First-principles data

HfZnAl2 (P4/mmm), In substituting for Zn, 1 in 8 / HSE / density of states within about 0.4 eV of the Fermi energy 0.214 states/eV per atom
cubic tantalum niobium boride TaNb3B4 (Pm-3m) / LAK (remark: doubtful: it includes the strain energy of another functional's geometry) / ΔE_f -0.6 eV/atom
monoclinic cesium potassium hydride CsK4H5 (C2/m) / WC / electron effective mass m* 0.50 m_0
monoclinic lithium yttrium iodide LiYI4 (P2/m), atomically thin sheet, 2 layers / r²SCAN+D3(BJ) / energy of cleavage 0.2 J/m2
magnesium silicide Mg3Si2, (100)-cut slab, about 8 Å thick, with Zn for the outermost Mg / GGA-PBEsol / density of states within about 0.2 eV of the Fermi energy 0.324 states/eV per atom
tetragonal Ag1 La1 O1 Se1 (P4/nmm) / HSE / ΔE_f -2.2 eV/atom
trigonal Y3PdAg2 intermetallic (P-3m1) / r²SCAN / mean atomic volume 23 Å³ per atom
Hf5ZrC3N3 (P3m1), neutral C-on-N antisite (site 2 of 3), 36-atom cell, from the pure elements / r²SCAN+SOC (remark: doubtful: it includes the strain energy of another functional's geometry) / formation energy E_f 1.3 eV
orthorhombic PbO2 (lead dioxide) (Pnma), Ir_Pb, 1 in 8 / HSE / density of states within about 0.4 eV of the Fermi energy 0.060 states/eV per atom
chalcopyrite silver indium sulfide (I-42d), Re_In, 1 in 8 / HSE / calculated widest gap in the density of states around E_F 0.955 eV / calculated HOMO-LUMO gap 0.505 eV; vs measured: undoped AgInS2 (tetragonal chalcopyrite, I-42d): band gap 1.87 eV
trigonal vanadium hafnium tantalum sulfide VHf3TaS10 (P3m1), Hf_i^0, 45-atom cell / r²SCAN+D3(BJ) (remark: doubtful) / total magnetic moment per cell 3.405 Bohr magnetons
monoclinic As2 Ga5 N3 (C2) / WC (remark: doubtful: it includes the strain energy of another functional's geometry) / ΔE_f -0.2 eV/atom